crystal & space group & system & method & remark & result & measured \\
\hline
scandium aluminate & R3c & at 6 GPa & rigid-ion Morse (force field) & - & lowest optical phonon at the zone centre (negative if imaginary) 242.0 cm⁻¹ & - \\
ZrTi$_3$Si$_2$Ge$_2$ & Pm & - & PET-OMat-S (machine-learned potential) & - & lowest optical phonon at the zone centre (negative if imaginary) 123.8 cm⁻¹ & - \\
GaCu$_2$Zn & P4/mmm & on the lattice of NiCu2Zn & SevenNet-l3i5 (machine-learned potential) & - & lowest optical phonon at the zone centre (negative if imaginary) 137.6 cm⁻¹ & - \\
Al$_3$Sn & Pm$\bar{3}$n & on the lattice of Zr3Sn & GGA-PBEsol & - & lowest optical phonon at the zone centre (negative if imaginary) -48.02 cm⁻¹ & - \\
ThRu$_2$Ge$_2$ & I4/mmm & -0.8% uniaxial strain along [110] & PET-OMat-S (machine-learned potential) & - & lowest optical phonon at the zone centre (negative if imaginary) 82.25 cm⁻¹ & - \\
TaNbRu$_2$Co$_2$ & Imm2 & - & MACE-MPA-0 (machine-learned potential) & - & lowest optical phonon at the zone centre (negative if imaginary) -42.40 cm⁻¹ & - \\
ScAl$_2$B$_5$P$_8$ & Cm & - & PET-OMAD-S (machine-learned potential) & - & lowest optical phonon at the zone centre (negative if imaginary) 116.0 cm⁻¹ & - \\
nickel monosilicide & Pmmn & - & r²SCAN & - & lowest optical phonon at the zone centre (negative if imaginary) 183.7 cm⁻¹ & - \\
AgAl & P$\bar{6}$m2 & +0.8% biaxial strain in the (0001) plane & EAM (force field) & doubtful: it relaxed to a cell whose proportions differ from the given one's by over 8% & lowest optical phonon at the zone centre (negative if imaginary) 87.91 cm⁻¹ & - \\
monoclinic indium monoselenide & C2/m & - & SevenNet-0+D3(BJ) (machine-learned potential) & - & lowest optical phonon at the zone centre (negative if imaginary) 31.84 cm⁻¹ & - \\
TiAl2 & Cmmm & -1% uniaxial strain along [010] & EAM (force field) & - & lowest optical phonon at the zone centre (negative if imaginary) 205.5 cm⁻¹ & - \\
sulphotsumoite (Bi$_3$Te$_2$S) & - & - & PBE+D3 & - & lowest optical phonon at the zone centre (negative if imaginary) 16.69 cm⁻¹ & - \\
CsCl-type LiHg & Pm-3m & +1.5% uniaxial strain along [110], other dimensions held & GGA-PBEsol & - & lowest optical phonon at the zone centre (negative if imaginary) 264.6 cm⁻¹ & - \\
2H-aluminium phosphide & - & - & GGA-PBEsol & - & lowest optical phonon at the zone centre (negative if imaginary) 99.08 cm⁻¹; mean electronic relative permittivity 8.417 & AlP (F-43m): electronic permittivity = 7.56 \\
GaAlP$_2$ & P3m1 & -1.6% uniaxial strain along [0001] & PET-MAD-S 1.6 (machine-learned potential) & - & lowest optical phonon at the zone centre (negative if imaginary) 95.60 cm⁻¹ & - \\
corundum-type rhodium sesquioxide & - & +3% biaxial strain in the (0001) plane & GGA-PBE & - & lowest optical phonon at the zone centre (negative if imaginary) 184.0 cm⁻¹ & - \\